Within HSE06 hybrid DFT, rhombohedral TiVO3 (R-3, No. 148) is found to have a calculated minimum direct band gap of 1.66 eV.
Within HSE06 hybrid DFT, Ra2HfO4 (I4/mmm) is found to have a calculated minimum direct band gap of 4.98 eV, a D_calc of 9.38 g/cm^3 and a decomposition energy ΔEd (compound minus competing phases) of -15 meV per atom.
orthorhombic Cd2InAsS2 (Cmc21, No. 36) was studied in HSE06 hybrid DFT, where its calculated minimum direct band gap equals 1.01 eV and its calculated fundamental gap including spin–orbit effects equals 0.98 eV.
orthorhombic zinc metagermanate (Pca21, No. 29) was studied in HSE06 hybrid DFT, where its calculated minimum direct band gap equals 3.77 eV.
rhombohedral SrPb4Te5 (R-3m, No. 166) was studied in HSE06 hybrid DFT, where its calculated minimum direct band gap equals 1.27 eV.
Within r2SCAN+rVV10, tetragonal In2WN4 (P4122, No. 91) is found to have a calculated minimum direct band gap of 0.63 eV.
Within HSE06 hybrid DFT, NaLiZn4In2Te8 (Pm) is found to have a calculated minimum direct band gap of 2.04 eV, a D_calc of 4.97 g/cm^3 and a decomposition energy ΔEd (compound minus competing phases) of 25 meV per atom.
Within HSE06+D3, tetragonal AuAlSiTe4 (I-4, No. 82) is found to have a calculated minimum direct band gap of 2.03 eV, a D_calc of 6.41 g/cm^3 and a decomposition energy ΔEd (compound minus competing phases) of 29 meV per atom.